Computed values

| formula | symmetry | case | theory | result |
|---|---|---|---|---|
| (110) La₃Au₂As₄ surface | C2/m, monoclinic | 7.9 Å film | HSE06 | calculated band gap 0.0 eV |
| Li₂SiTeSe₂ | Cmc2₁, orthorhombic | - | PET-OMat-S+D3(BJ) (machine-learned potential) | formation energy -0.8 eV per atom |